Crystal; Functional; Length of lattice vector a [Å]; Unit cell dimension c [Å]; observed
hexagonal zirconium monophosphide; r2SCAN; 3.710; 12.56; a = 3.677, c = 12.52 Å (β, hexagonal TiP type, X-ray powder diffraction)